First-principles data

fluorinated m-HfO2(-111), F areal density 18.3 × 10¹⁴ cm⁻², reaction Hf* + 4 F* + PMe3(g) → Hf vacancy + HfF4(PMe3)(g) at a top Hf atom (originally bonded to 6 F; already out on the surface, 6.3 Å from its lattice site), on a reconstructed surface, cell area 1.31 nm² | rev-vdW-DF2//r²SCAN+rVV10 (remark: not checked against measurements; the surface has many rebuilt forms, and lower ones may exist; the surface is metastable, as it has a lower form) | total reaction energy per atom removed: 1.17 eV
HfF4(-111), reaction Hf* + 4 F* + 4 H2(g) → Hf vacancy + HfH4(g) + 4 HF(g) at a top Hf atom (originally bonded to 6 F), 1.78 nm² cell | HSE06-D3(BJ)//r²SCAN+rVV10 (remark: r2SCAN+rVV10 missed its lab check on which materials etch) | total reaction energy per atom removed: 11.60 eV
GaF3 (bulk) (R-3c), etch reaction GaF3(s) + 2 H2(g) → GaH2F(g) + 2 HF(g) | ωB97M-V//r²SCAN+rVV10 (remark: only r2SCAN+rVV10 has a lab check's verdict) | total reaction energy per atom removed: 3.60 eV
SnF4 (bulk) (I4/mmm), etch reaction SnF4(s) + 2 H(Me2amd)(g) → SnF2(Me2amd)2(g) + 2 HF(g) (Me2amd = N,N'-dimethylacetamidinate) | r²SCAN+rVV10 | total reaction energy per atom removed: 1.38 eV